Calculated properties

ZrCl$_4$ on hexagonal La$_2$O$_3$(0001) fluorinated to 15.0 F per nm², undissociated, 0.83 molecules/nm² / r²SCAN+rVV10 (remark: one of several forms of this termination; the surface is metastable, as it has a lower form; a bond of the surface opens) / shortest bond length between an Cl atom of the adsorbate and an La atom of the surface: 2.96 Å / shortest bond length between an Zr atom of the adsorbate and an F atom of the surface: 2.13 Å / largest Δd(Zr-Cl) on adsorption: 0.288 Å
rutile GeO2 (space group P42/mnm), Mo on Ge's site, net spin 1 μB at charge +1 and 2 μB at charge 0 / HSE06 (remark: such barriers missed their lab check, and real ones can be far lower) / classical e⁻ capture barrier (CCD curve crossing, q$_{initial}$ = +1): 0.06 eV / Marcus electron-capture barrier, q = +1: 0.06 eV / height of the crossing point above the initial-state minimum in the configuration coordinate diagram, hole capture at q = 0: 0.79 eV / E$_b$ (Marcus), hole capture, q = 0: 0.76 eV
am-SiO$_2$ with 4.1 F per nm² of surface, etch step (*O)SiF3 + CF3(g) → *O• + SiF3(CF3)(g) (CF3• breaking the last Si-O back bond, from the Si side; once the site has reacted with 2 HF), initial first coordination shell of one Si: F at 1.56, 1.57, 1.57 Å and O at 1.60 Å, in-plane cell area 1.45 nm² / HSE06-D3(BJ)//r²SCAN+rVV10 (remark: not checked against measurements; one patch of a glass that a learned potential made; one site of one small amorphous model; the surface is metastable, as it has a lower form) / energy of adsorption before the reaction step (negative if bound): -0.13 eV / best-site net reaction energy including product desorption, relative to the separated reactants: 2.85 eV
HfZrO4 (space group Pc), N on O's site next to Y on Hf's site, polar orthorhombic phase, Hf and Zr in alternate (001) planes, charge +3, spin 1/2, on the O site with 2 Hf and 1 Zr at a mean 2.11 Å, about C1 symmetry, nucleus: O with 2 Zr at 2.13 to 2.25 Å and 2 Hf at 2.13 to 2.34 Å, 2.53 Å from the atom with the most spin / DD-PBE0 on HSE06 geometries / ¹⁷O hyperfine coupling (A$_{xx}$ + A$_{yy}$ + A$_{zz}$)/3: -3.60 MHz / ¹⁷O anisotropic HFCC A$_{aniso}$ (A∥ = A$_{iso}$ + 2A_aniso): -3.24 MHz / quadrupolar coupling constant χ of oxygen-17: -1.38 MHz / spin density integrated over the atom's Voronoi cell: 0.018 electrons
gallium arsenide (GaAs) (space group F$\bar{4}$3m, #216), cleavage along the (111) plane, cleaved between atomic layers 2.46 Å apart, one surface Ga-terminated and the other As-terminated / r2SCAN (remark: may depend on the slab's thickness; on a k-mesh that may miss the band edges) / theoretical band gap of the widely separated, unrelaxed cleaved halves: 0.00 eV
amorphous indium gallium oxide with an atomic In:Ga ratio of 1:1, In atom (bonded to 6 O; to 5 O without the defect; 3.62 Å from the defect) at an O vacancy (charge +2; the missing O was bonded to 3 In and 1 Ga; nearest metals In at 2.4 Å, In at 2.4 Å, Ga at 2.5 Å, In at 2.6 Å and Ga at 3.1 Å) / HSE06 on r²SCAN geometries (remark: such values missed their lab check, which had only other elements; a learned potential made the glass; includes a lasting rearrangement of the glass) / ¹¹⁵In C_Q: 296 MHz
amorphous indium gallium oxide with an atomic In:Ga ratio of 2:1, O atom (bonded to 1 In and 2 Ga at 1.88 to 2.14 Å), non-defective cell, melt-quench realization 7 / LAK on r²SCAN geometries (remark: such values missed their lab check; a learned potential made the glass) / nuclear quadrupole coupling constant C_Q of ¹⁷O: 5.26 MHz
layered hexagonal (held flat) AlN with Zn on 16.7% of the cation sites and Ti on 16.7% of the cation sites, clamped to the wurtzite phase's (0001) plane at +3% biaxial strain, one quasi-random Al32Zn8Ti8N48 cell / PBEsol (remark: not checked against measurements) / lattice constant a: 3.263 Å / unit-cell edge c: 4.354 Å
gallium nitride (GaN) (space group P6$_3$mc, #186), (10$\bar{1}$0) cleavage with Al replacing Ga atoms at the fracture plane, hexagonal wurtzite, aluminum sheet concentration 1.51 atoms per nm² or 1 for every 4 primitive 2D cells, uncharged cell, split between atomic planes spaced 1.84 Å, each surface exposing both Ga and N / PBEsol on rescaled r²SCAN geometries (remark: not checked against measurements) / change in unrelaxed cleavage energy per Al atom with respect to the pristine crystal: 0.41 eV / ideal cleavage strength (rigid separation, estimated at the opening where the r2SCAN stress peaks): 36.5 GPa / relative change in peak traction compared with the pure crystal, estimated at the r2SCAN peak opening: 1.1 %
wurtzite BeO (space group P63mc), Er on Be's site / G0W0 from r²SCAN + r²SCAN relaxation energies (remark: the host's gap may be too narrow; the carriers may be the host's own; not converged with the cell's size; not checked against measurements; 4f levels left out) / (+1/0) defect level above the top of the valence band: 8.81 eV
Mg/Ge co-doped rocksalt AlN with 16.7% Mg and 16.7% Ge on the cation sites, stress-free, Al$_{32}$Mg$_8$Ge$_8$N$_{48}$ SQS supercell, one configuration / r²SCAN+rVV10 (remark: not checked against measurements) / lattice constant a: 4.096 Å
ferroelectric orthorhombic hafnium oxide, La$_\text{Hf}$, charge 0, spin 1/2, about C1 symmetry, nucleus: La with 8 O at 2.29 to 2.97 Å, part of the defect, 2.32 Å from the atom with the most spin / DD-PBE0 on HSE06 geometries (remark: a lower, rearranged state exists; the electron may be partly the host's own) / spin density integrated over the atom's Voronoi cell: 0.032 electrons
Si–H bond scission by F⁻(aq) in the silicon model cluster Si(SiH$_3$)$_3$–H, microsolvated by 4 extra waters, 1 mol/L etchant, associative route / LC-ωPBE-D3(BJ)/SMD//B3LYP-D4 (remark: this method missed its lab check; the change with temperature is unreliable) / per-bond log10 TST rate (rate in s⁻¹) for 1 M etchant at T = 80 °C: -6.9
indium phosphide (InP), P$_\text{In}$-Mg$_\text{In}$, charge -1, C1 symmetry, local vibrational mode: the 7th highest of 14 found about its light atoms, mostly of atoms other than the defect's P and Mg, in a phonon gap / r2SCAN (remark: its lab check passed, but had no case like this; further local modes may be missing) / harmonic isotopic frequency shift on replacing ²⁴Mg with ²⁶Mg at the defect's Mg site: -0.3 cm⁻¹
reaction Al(CH3CH(CH2)CH3)2* + Ni(tmeda)Cl2* → Al(CH3CH(CH2)CH3)2Cl* + Ni(tmeda)Cl* on Al-terminated NiAl(100), tmeda: tetramethylethylenediamine / harmonic transition-state theory on r²SCAN+rVV10//rev-vdW-DF2 (remark: the same calculation in rev-vdW-DF2 missed its lab check on barriers; the saddle has no imaginary mode on a rigid slab; the barrier may be far too high, as the path may not begin at the reactant's lowest pose) / log10 of the forward rate constant in site⁻¹ s⁻¹ at 200 °C and unit coverages: 1.5 / log10 of the forward rate constant in site⁻¹ s⁻¹ at 300 °C and unit coverages: 3.8 / log10 of the forward rate constant in site⁻¹ s⁻¹ at 400 °C and unit coverages: 5.3 / common logarithm of the rate constant of the back reaction in s⁻¹ per site, at 300 °C and unit coverages: 3.6
low-density amorphous InGaZnO$_4$ (5.53 g/cm³), O atom (bonded to 1 In and 3 Zn; 3.12 Å from the defect) at interstitial H (charge +1; as a hydroxyl; nearest metals Zn at 2.4 Å, Ga at 2.7 Å, Zn at 2.8 Å, Ga at 2.8 Å and Zn at 2.9 Å) / r2SCAN (remark: such values missed their lab check; a learned potential made the glass) / nuclear quadrupole coupling constant C_Q of ¹⁷O: 2.99 MHz / EFG asymmetry parameter η: 0.43